Computed values

Crystal  System  Theory  Remark  Result
aqueous cleavage of the Hf-O bond of Hf(OH)3-OZr(OH)3 (a cluster model of doped or mixed HfO2) by H3PO4  3 extra explicit H2O, [etchant] = 1 M, incoming ligand coordinates to the metal first  PBE0-D3(BJ)/SMD//B3LYP-D4  this method missed its lab check; includes the metal's uptake of water; the metal may hold too few waters; forms with a further bridge, which can be much lower, were left out  reactant-complex free energy at 25 °C, referenced to the free reactants -81.7 kJ/mol; ΔG of TS1 for Hf-O bond formation at 25 °C with respect to the separate reactants -72.8 kJ/mol; free energy of intermediate 1 (bond not yet cleaved, new ligand other than water bound to the metal) at 25 °C with respect to the separated reactants -122.5 kJ/mol; relative free energy of the bond-intact second intermediate bearing a new non-aqua ligand on the metal (25 °C, sum of isolated reactants set to zero) -89.1 kJ/mol; free energy of the third transition state (Hf-O bond breaking) with respect to the isolated reactants at 25 °C -73.9 kJ/mol; ΔG(separated reactants → product complex) at 25 °C -100.4 kJ/mol
the aqueous cleavage of the Si-H bond of SiH2(OH)-H by HF2⁻  3 further explicit waters, etchant at 1 mol/L, associative path  DLPNO-CCSD(T)/CBS//B3LYP-D4 plus ωB97M-V/SMD solvation  this method missed its lab check  reactant-complex free energy at 25 °C, referenced to the free reactants 19.4 kJ/mol; ΔG of TS1 for Si-F bond formation at 25 °C with respect to the separate reactants 45.1 kJ/mol; Gibbs free energy of the intermediate (adduct) relative to the separated reactants at 25 °C 32.6 kJ/mol; free energy of the Si–H cleavage/H-transfer transition state TS2 at 25 °C relative to the reactants at infinite separation 60.0 kJ/mol; ΔG(separated reactants → product complex) at 25 °C -94.0 kJ/mol
H3O⁺-assisted hydrolysis of Al(OH)2(H2O)–PH2 (a cluster mimicking AlP) at the Al–P bond in water  3 extra explicit H2O, [etchant] = 1 M, hydrolysis pathway  ωB97M-V/SMD//B3LYP-D4  this method missed its lab check; includes the metal's uptake of water; the metal may hold too few waters  reactant-complex free energy at 25 °C, referenced to the free reactants -7.6 kJ/mol; ΔG_TS1 relative to infinitely separated reactants (transfer of 2 H), 25 °C 33.3 kJ/mol; ΔG(intermediate) vs. separated reactants (bond intact, no new ligand on the metal except H2O, 25 °C) -60.7 kJ/mol; ΔG(separated reactants → product complex) at 25 °C -83.9 kJ/mol
the aqueous cleavage of the Si-Ge bond of SiH(GeH3)(OH)-GeH3 (a cluster model of SiGe) by acid hydrolysis with H3O⁺  3 further explicit waters, etchant at 1 mol/L, direct path with no adduct  ωB97M-V/C-PCM//B3LYP-D4  this method missed its lab check; probably too high, as the hydronium must stay beside the bond  reactant-complex free energy at 25 °C, referenced to the free reactants 39.0 kJ/mol; first-step Gibbs energy barrier relative to the infinitely separated reactants (Si–O bond making, Si–Ge bond breaking and H transfer, 25 °C) 162.0 kJ/mol; ΔG(separated reactants → intermediate) at 25 °C, with the bond cleaved and a new substituent on the central atom 136.3 kJ/mol; ΔG(separated reactants → product complex) at 25 °C -22.1 kJ/mol
aqueous cleavage of the Si-N bond of Si(OPO(OH)2)(OH)2-NHSiH3 (a cluster model of nitride in phosphoric acid) by H3PO4 with H3O⁺  associative route in 1 M pre-associated etchant with 3 extra explicit solvent waters  LC-ωPBE-D3(BJ)/SMD//B3LYP-D4  this method missed its lab check  reactant-complex free energy at 25 °C, referenced to the free reactants -5.4 kJ/mol; G_rel of the Si–O bond-forming, H-transfer transition state TS1 (25 °C, zero at separated reactants) 9.6 kJ/mol; Gibbs free energy of the intermediate (adduct) relative to the separated reactants at 25 °C -23.1 kJ/mol; ΔG(isolated reactants → transition state 2) for cleavage of the Si–N bond at 25 °C 8.1 kJ/mol; ΔG(separated reactants → product complex) at 25 °C -76.1 kJ/mol
cleavage of the Ge-H bond of Ge(SiH3)3-H (a cluster model of SiGe) by F⁻ with NH4⁺ in aqueous solution  adduct-free direct pathway, 1 M etchant as a preformed complex, 3 added explicit waters  PBE0-D3(BJ)/SMD//B3LYP-D4  this method missed its lab check  reactant-complex free energy at 25 °C, referenced to the free reactants 25.3 kJ/mol; relative Gibbs free energy of the TS for Ge–F formation, Ge–H cleavage and H transfer at 25 °C (separated reactants = 0) 148.7 kJ/mol; ΔG(separated reactants → product complex) at 25 °C 77.7 kJ/mol
aqueous In(OH)F(H2O)-OIn(OH)2(H2O) + H3PO4 reaction (In–O cleavage, In2O3 cluster model)  3 extra explicit H2O, [etchant] = 1 M, incoming ligand coordinates to the metal first  r2SCAN-D4/SMD//B3LYP-D4  this method missed its lab check; includes the metal's uptake of water; the metal may hold too few waters; forms with a further bridge, which can be much lower, were left out  reactant-complex free energy at 25 °C, referenced to the free reactants -113.5 kJ/mol; ΔG of TS1 for In-O bond formation at 25 °C with respect to the separate reactants -98.1 kJ/mol; ΔG(separated reactants → product complex) at 25 °C -105.9 kJ/mol
rupture of the silicon–carbon bond of the low-k organosilicate model compound Si(OH)3-CH3 by HF in an aqueous medium  explicit solvation by 2 further H2O, 1 mol dm⁻³ etchant, by an associative mechanism  r2SCAN-D4/SMD//B3LYP-D4  this method missed its lab check  reactant-complex free energy at 25 °C, referenced to the free reactants 15.5 kJ/mol; ΔG_TS1 vs. isolated reactants (Si–F bond making plus 2 H transfers, T = 25 °C) 63.9 kJ/mol; Gibbs free energy of the intermediate (adduct) relative to the separated reactants at 25 °C 57.9 kJ/mol; ΔG(isolated reactants → transition state 2) for Si–C cleavage accompanied by H transfer at 25 °C 149.8 kJ/mol; ΔG(separated reactants → product complex) at 25 °C -100.1 kJ/mol
aqueous cleavage of the Si-O bond of Si(CH=CH2)(CH3)2-OSiH3 (a cluster model of a silylated oxide or low-k film) by HF2⁻  explicit solvation by 3 further H2O, 1 mol dm⁻³ etchant, by an associative mechanism  ωB97M-V/C-PCM//B3LYP-D4  this method missed its lab check  reactant-complex free energy at 25 °C, referenced to the free reactants 35.2 kJ/mol; ΔG_TS1 vs. isolated reactants (Si–F bond making plus 2 H transfers, T = 25 °C) 83.0 kJ/mol; Gibbs free energy of the intermediate (adduct) relative to the separated reactants at 25 °C 75.4 kJ/mol; Gibbs free energy of TS2 (Si–O bond cleavage with H transfer) relative to the separated reactants at 25 °C 78.2 kJ/mol; ΔG(separated reactants → product complex) at 25 °C 39.2 kJ/mol
cleavage of the Si–Si bond in the Si cluster model SiF3-SiH2OH by HF in water  explicit solvation by 3 further H2O, 1 mol dm⁻³ etchant, by an associative mechanism  LC-ωPBE-D3(BJ)/SMD//B3LYP-D4  this method missed its lab check  reactant-complex free energy at 25 °C, referenced to the free reactants 22.3 kJ/mol; Gibbs energy of the first transition state relative to the separated reactants (Si-F forms, Si-O forms and H transfer, 25 °C) 53.4 kJ/mol; Gibbs free energy of the intermediate (adduct) relative to the separated reactants at 25 °C 33.7 kJ/mol; Gibbs free energy change from the separate reactants to transition state 2 (Si–Si bond rupture with 3 H transfers) at 25 °C 105.0 kJ/mol; ΔG(separated reactants → product complex) at 25 °C -110.9 kJ/mol
borosilicate glass B-O scission by H3PO4 (aqueous, cluster model B(OH)2-OSi(OH)3)  explicit solvation by 6 further H2O, 1 mol dm⁻³ etchant, by an associative mechanism  ωB97M-V/C-PCM//B3LYP-D4  this method missed its lab check  reactant-complex free energy at 25 °C, referenced to the free reactants 8.1 kJ/mol; G_rel of the B–O bond-forming, H-transfer transition state TS1 (25 °C, zero at separated reactants) 35.8 kJ/mol; Gibbs free energy of the intermediate (adduct) relative to the separated reactants at 25 °C 40.8 kJ/mol; Gibbs free energy of TS2 (B–O bond cleavage with H transfer) relative to the separated reactants at 25 °C 56.7 kJ/mol; ΔG(separated reactants → product complex) at 25 °C 55.7 kJ/mol
aqueous cleavage of the Si-O bond of Si(CH3)2-O in the ring Si(CH3)2O(SiH2O) (a cluster model of a low-k organosilicate) by HF with H3O⁺  associative route in 1 M pre-associated etchant with 3 extra explicit solvent waters  ωB97M-V/SMD//B3LYP-D4  this method missed its lab check  reactant-complex free energy at 25 °C, referenced to the free reactants 26.9 kJ/mol; G_rel of the Si–F bond-forming, H-transfer transition state TS1 (25 °C, zero at separated reactants) 36.3 kJ/mol; G(first intermediate, adduct) − G(separated reactants) at 25 °C 36.2 kJ/mol; relative free energy at 25 °C of the adduct formed as the second intermediate, with the sum of the isolated reactants set to zero 23.4 kJ/mol; free energy of the third transition state (Si-O bond breaking) with respect to the isolated reactants at 25 °C 32.0 kJ/mol; ΔG(separated reactants → product complex) at 25 °C -99.5 kJ/mol
the aqueous oxidation of the Si-H bond of SiH(GeH3)2-H (a cluster model of SiGe) by H2O2 with NH3  3 further explicit waters, etchant at 1 mol/L, its parts already together, multistep oxidation  LC-ωPBE-D3(BJ)/SMD//B3LYP-D4  this method missed its lab check  reactant-complex free energy at 25 °C, referenced to the free reactants 25.2 kJ/mol; G_rel of the Si–O bond-forming, H-transfer transition state TS1 (25 °C, zero at separated reactants) 60.8 kJ/mol; Gibbs free energy of the intermediate (adduct) relative to the separated reactants at 25 °C 60.6 kJ/mol; ΔG‡ of TS2 measured from the separated reactants at 25 °C (H–O formation with Si–H and O–O scission) 138.8 kJ/mol; ΔG(separated reactants → product complex) at 25 °C -386.4 kJ/mol
the aqueous cleavage of the Si-H bond of Si(OSiH3)(SiH3)2-H (a cluster model of silicon's native oxide) by acid hydrolysis with H3O⁺  3 further explicit waters, etchant at 1 mol/L, direct path with no adduct  LC-ωPBE-D3(BJ)/SMD//B3LYP-D4  this method missed its lab check; probably too high, as the hydronium must stay beside the bond  reactant-complex free energy at 25 °C, referenced to the free reactants 43.0 kJ/mol; ΔG(separated reactants → product complex) at 25 °C -22.6 kJ/mol
H3PO4-assisted hydrolysis of the Si–N bond in the SiCN cluster model SiF3-N(CH3)2 in aqueous solution  explicit solvation by 3 further H2O, 1 mol dm⁻³ etchant, by an associative mechanism  LC-ωPBE-D3(BJ)/SMD//B3LYP-D4  this method missed its lab check  reactant-complex free energy at 25 °C, referenced to the free reactants 24.7 kJ/mol; G_rel of the Si–O bond-forming, H-transfer transition state TS1 (25 °C, zero at separated reactants) 31.6 kJ/mol; G(first intermediate, adduct) − G(separated reactants) at 25 °C -50.5 kJ/mol; free energy of the second transition state (formation of the Si–O bond) relative to the isolated reactants at 25 °C -21.1 kJ/mol; relative free energy at 25 °C of the adduct formed as the second intermediate, with the sum of the isolated reactants set to zero -69.8 kJ/mol; Gibbs free energy of the third transition state (Si–O cleavage with 2 H transfers) relative to the separated reactants at 25 °C -6.6 kJ/mol
H3O⁺-assisted hydrolysis of SiF3–OSiH3 (a cluster mimicking SiO2) at the Si–O bond in water  no further explicit waters, etchant at 1 mol/L, associative path  LC-ωPBE-D3(BJ)/SMD//B3LYP-D4  this method missed its lab check; a structure keeps a stray imaginary mode; with so few waters the separated reactants lie too high, so the etchant seems too reactive  reactant-complex free energy at 25 °C, referenced to the free reactants 30.2 kJ/mol
neutral hydrolysis of the Ti–N bond of Ti(OH)3-NHTi(OH)3 (a model cluster for the oxidized titanium nitride surface) in water  hydrolysis in pure water, 3 additional explicit water molecules  LC-ωPBE-D3(BJ)/SMD//B3LYP-D4  this method missed its lab check; includes the metal's uptake of water; the metal may hold too few waters; forms with a further bridge, which can be much lower, were left out  reactant-complex free energy at 25 °C, referenced to the free reactants -16.6 kJ/mol; Gibbs energy of the activated complex for titanium–nitrogen bond rupture minus that of the isolated reactants at 25 °C 5.3 kJ/mol; ΔG(separated reactants → product complex) at 25 °C -77.8 kJ/mol
Ti–O bond cleavage by HCl in the titanium silicate cluster model Ti(OSiH3)2(OH)-OSiH3 in aqueous solution  1 M pre-complexed etchant, +3 explicit H2O, new metal-ligand bond forms first  PBE0-D3(BJ)/SMD//B3LYP-D4  this method missed its lab check; includes the metal's uptake of water; the metal may hold too few waters; forms with a further bridge, which can be much lower, were left out  reactant-complex free energy at 25 °C, referenced to the free reactants -11.7 kJ/mol; ΔG of TS1 for Ti-Cl bond formation at 25 °C with respect to the separate reactants 36.5 kJ/mol; Gibbs free energy change from the separated reactants to the bond-intact intermediate bearing a new non-water ligand on the metal center at 25 °C 14.6 kJ/mol; ΔG(isolated reactants → transition state 2) for cleavage of the Ti–O bond at 25 °C 36.7 kJ/mol; ΔG(separated reactants → product complex) at 25 °C 18.2 kJ/mol
Ge–H bond-breaking reaction of SiGe with HF in aqueous media (cluster model: Ge(GeH3)(SiH3)2–H)  microsolvated by 3 additional H2O, c(etchant) = 1 mol/L, direct path without an adduct  ωB97M-V/C-PCM//B3LYP-D4  this method missed its lab check  reactant-complex free energy at 25 °C, referenced to the free reactants 44.5 kJ/mol; relative Gibbs free energy of the TS for Ge–F formation, Ge–H cleavage and H transfer at 25 °C (separated reactants = 0) 171.8 kJ/mol; ΔG(separated reactants → product complex) at 25 °C 27.8 kJ/mol
H2O2 cleavage of the Al-N bond in Al(OH)2(H2O)-NHAl(OH)2(H2O), a cluster model of AlN, in aqueous solution, with the O-O bond of H2O2 left intact  3 extra explicit H2O, [etchant] = 1 M, incoming ligand coordinates to the metal first  DLPNO-CCSD(T)/CBS//B3LYP-D4 plus ωB97M-V/SMD solvation  this method missed its lab check; includes the metal's uptake of water; the metal may hold too few waters; forms with a further bridge, which can be much lower, were left out  reactant-complex free energy at 25 °C, referenced to the free reactants -5.8 kJ/mol; ΔG_TS1 vs. isolated reactants (Al–O bond making plus 2 H transfers, T = 25 °C) 48.2 kJ/mol; Gibbs free energy change from the separated reactants to the bond-intact intermediate bearing a new non-water ligand on the metal center at 25 °C 5.5 kJ/mol; Gibbs free energy of TS2 (Al–N bond cleavage with H transfer) relative to the separated reactants at 25 °C 62.1 kJ/mol; ΔG(separated reactants → product complex) at 25 °C -39.3 kJ/mol
silicon nitride wet-etch step in which water, aided by NH3, cleaves the Si-N bond of the model cluster Si(NHSiH3)F2-NHSiH3 in aqueous solution  explicit solvation by 3 further H2O, 1 mol dm⁻³ etchant, by an associative mechanism  ωB97M-V/C-PCM//B3LYP-D4  this method missed its lab check  reactant-complex free energy at 25 °C, referenced to the free reactants 33.3 kJ/mol; G_rel of the Si–O bond-forming, H-transfer transition state TS1 (25 °C, zero at separated reactants) 42.4 kJ/mol; G(first intermediate, adduct) − G(separated reactants) at 25 °C -13.4 kJ/mol; free energy of the hydrogen-transfer transition state TS2 with respect to the isolated reactants at 25 °C 16.5 kJ/mol; relative free energy at 25 °C of the adduct formed as the second intermediate, with the sum of the isolated reactants set to zero 4.6 kJ/mol; Gibbs free energy change for forming the third intermediate (adduct) from the isolated reactants at 25 °C 25.5 kJ/mol
aqueous InCl2(H2O)-NHIn(OH)2(H2O) + HCl reaction (In–N cleavage, InN cluster model)  1 M pre-complexed etchant, +3 explicit H2O, new metal-ligand bond forms first  ωB97M-V/C-PCM//B3LYP-D4  this method missed its lab check; includes the metal's uptake of water; the metal may hold too few waters; forms with a further bridge, which can be much lower, were left out  reactant-complex free energy at 25 °C, referenced to the free reactants -100.4 kJ/mol; ΔG of TS1 for In-Cl bond formation at 25 °C with respect to the separate reactants -92.3 kJ/mol; Gibbs free energy change from the separated reactants to the bond-intact intermediate bearing a new non-water ligand on the metal center at 25 °C -110.2 kJ/mol; free energy of the second transition state (In–N bond breaking and 2 hydrogen transfers) with respect to the isolated reactants at 25 °C -40.1 kJ/mol; ΔG(separated reactants → product complex) at 25 °C -125.5 kJ/mol
aqueous reaction of H3PO4 with Si(OH)3–NHSiH3 (a molecular model of silicon nitride) to cleave the Si–N linkage  no further explicit waters, etchant at 1 mol/L, associative path  LC-ωPBE-D3(BJ)/SMD//B3LYP-D4  this method missed its lab check  reactant-complex free energy at 25 °C, referenced to the free reactants 13.7 kJ/mol; ΔG of TS1 for Si-O bond formation at 25 °C with respect to the separate reactants 28.6 kJ/mol; Gibbs free energy of the intermediate (adduct) relative to the separated reactants at 25 °C -9.1 kJ/mol; ΔG(isolated reactants → transition state 2) for cleavage of the Si–N bond at 25 °C 7.0 kJ/mol; ΔG(separated reactants → product complex) at 25 °C -47.9 kJ/mol
H3O⁺-assisted hydrolysis of MoO2(OH)–OMoO2OH (a cluster mimicking MoO3) at the Mo–O bond in water  6 extra explicit H2O, [etchant] = 1 M, hydrolysis pathway  PBE0-D3(BJ)/SMD//B3LYP-D4  this method missed its lab check; includes the metal's uptake of water; the metal may hold too few waters; forms with a further bridge, which can be much lower, were left out  reactant-complex free energy at 25 °C, referenced to the free reactants 16.9 kJ/mol; Gibbs energy of the activated complex for molybdenum–oxygen bond rupture minus that of the isolated reactants at 25 °C 52.0 kJ/mol; ΔG(separated reactants → product complex) at 25 °C 45.9 kJ/mol
the aqueous cleavage of the Hf-O bond of Hf(OSiH3)2(OH)-OSiH3 (a cluster model of a silicate of Hf) by water  3 further explicit waters, in pure water, hydrolysis  LC-ωPBE-D3(BJ)/SMD//B3LYP-D4  this method missed its lab check; includes the metal's uptake of water; the metal may hold too few waters; forms with a further bridge, which can be much lower, were left out  reactant-complex free energy at 25 °C, referenced to the free reactants -42.1 kJ/mol; Gibbs energy of the activated complex for hafnium–oxygen bond rupture minus that of the isolated reactants at 25 °C 14.0 kJ/mol; ΔG(separated reactants → product complex) at 25 °C -19.3 kJ/mol
aqueous reaction of HF with Si(NH2)2(OH)–NHSiH3 (a molecular model of silicon nitride) to cleave the Si–N linkage  +1 explicit H2O, [etchant] = 1 M, associative route  LC-ωPBE-D3(BJ)/SMD//B3LYP-D4  this method missed its lab check  reactant-complex free energy at 25 °C, referenced to the free reactants 0.1 kJ/mol; ΔG of TS1 for Si-F bond formation at 25 °C with respect to the separate reactants 15.2 kJ/mol; G(first intermediate, adduct) − G(separated reactants) at 25 °C -55.5 kJ/mol; relative Gibbs energy of TS2 (2 H transfers, 25 °C, separated reactants = 0) 18.3 kJ/mol; relative free energy at 25 °C of the adduct formed as the second intermediate, with the sum of the isolated reactants set to zero -2.3 kJ/mol; free energy of the third transition state (Si-N bond breaking) with respect to the isolated reactants at 25 °C 9.8 kJ/mol
Zr–N bond breaking by acid (H3O⁺) hydrolysis at an oxidized zirconium nitride surface in water (cluster model: Zr(OH)3-NHZr(OH)3)  3 extra explicit H2O, [etchant] = 1 M, hydrolysis pathway  ωB97M-V/C-PCM//B3LYP-D4  this method missed its lab check; includes the metal's uptake of water; the metal may hold too few waters; forms with a further bridge, which can be much lower, were left out  reactant-complex free energy at 25 °C, referenced to the free reactants -239.5 kJ/mol; Gibbs energy of the activated complex for zirconium–nitrogen bond rupture minus that of the isolated reactants at 25 °C -177.4 kJ/mol; ΔG(separated reactants → product complex) at 25 °C -286.1 kJ/mol
Si(OSiH3)(SiH3)2-H + ClO⁻ reaction in water oxidizing the Si-H bond (cluster model of silicon's native oxide)  stepwise oxidation mechanism, 3 additional explicit waters, etchant concentration 1 mol/L  ωB97M-V/C-PCM//B3LYP-D4  this method missed its lab check  reactant-complex free energy at 25 °C, referenced to the free reactants 24.4 kJ/mol; Gibbs free energy of the intermediate (adduct) relative to the separated reactants at 25 °C 16.9 kJ/mol; ΔG of TS2 relative to the separated reactants (H–O formation, Si–H and O–Cl cleavage, 25 °C) 61.9 kJ/mol; ΔG(separated reactants → product complex) at 25 °C -395.2 kJ/mol
aqueous-phase H2O2/HF oxidation of the Si–Si bond in a SiH(OH)2-SiH3 cluster representing silicon  multi-step oxidation pathway, 3 extra explicit waters, 1 mol L⁻¹ pre-associated etchant  ωB97M-V/SMD//B3LYP-D4  this method missed its lab check  reactant-complex free energy at 25 °C, referenced to the free reactants 16.2 kJ/mol; Gibbs free energy of the intermediate (adduct) relative to the separated reactants at 25 °C 64.3 kJ/mol; G(TS2) − G(separated reactants) at 25 °C (TS2: Si–O formation, Si–Si and O–O cleavage, 2 H transfers) 91.6 kJ/mol; ΔG(separated reactants → product complex) at 25 °C -540.3 kJ/mol
cleavage of the Si-N bond in Si(NHSiH3)(OH)2-NHSiH3 (Si3N4 cluster model) by aqueous HF in the presence of HCl  associative route in 1 M pre-associated etchant with 3 extra explicit solvent waters  ωB97M-V/SMD//B3LYP-D4  this method missed its lab check  reactant-complex free energy at 25 °C, referenced to the free reactants -0.8 kJ/mol; ΔG_TS1 vs. isolated reactants (Si–F bond making plus 3 H transfers, T = 25 °C) 22.0 kJ/mol; Gibbs free energy of the intermediate (adduct) relative to the separated reactants at 25 °C -23.3 kJ/mol; ΔG(isolated reactants → transition state 2) for cleavage of the Si–N bond at 25 °C -12.9 kJ/mol; ΔG(separated reactants → product complex) at 25 °C -71.7 kJ/mol
the aqueous cleavage of the Si-N bond of Si(NHSiH3)(NH2)2-NHSiH3 (a cluster model of silicon nitride) by two HF  3 further explicit waters, etchant at 1 mol/L, its parts already together, associative path  ωB97M-V/C-PCM//B3LYP-D4  this method missed its lab check  reactant-complex free energy at 25 °C, referenced to the free reactants -6.3 kJ/mol; G_rel of the Si–F bond-forming, H-transfer transition state TS1 (25 °C, zero at separated reactants) 14.1 kJ/mol; G(first intermediate, adduct) − G(separated reactants) at 25 °C -39.1 kJ/mol; relative Gibbs energy of TS2 (2 H transfers, 25 °C, separated reactants = 0) -36.0 kJ/mol; relative free energy at 25 °C of the adduct formed as the second intermediate, with the sum of the isolated reactants set to zero -69.3 kJ/mol; ΔG(isolated reactants → TS3) at 25 °C with the Si-F bond forming in TS3 -29.5 kJ/mol
Ge–Ge bond scission by HF2⁻ in water for the germanium model cluster Ge(OH)F2–GeH3  explicit solvation by 3 further H2O, 1 mol dm⁻³ etchant, by an associative mechanism  LC-ωPBE-D3(BJ)/SMD//B3LYP-D4  this method missed its lab check  reactant-complex free energy at 25 °C, referenced to the free reactants 26.2 kJ/mol; G(first intermediate, adduct) − G(separated reactants) at 25 °C 8.6 kJ/mol; TS2 free energy at 25 °C referenced to infinitely separated reactants (Ge-F bond forming, 3 H transfers) 53.2 kJ/mol; relative free energy at 25 °C of the adduct formed as the second intermediate, with the sum of the isolated reactants set to zero 18.9 kJ/mol; Gibbs energy of the third transition state relative to the separated reactants (Ge-Ge breaks and H transfer, 25 °C) 158.4 kJ/mol; Gibbs free energy of intermediate 3 (bond cleaved, new group on the central atom) relative to the separated reactants at 25 °C 132.5 kJ/mol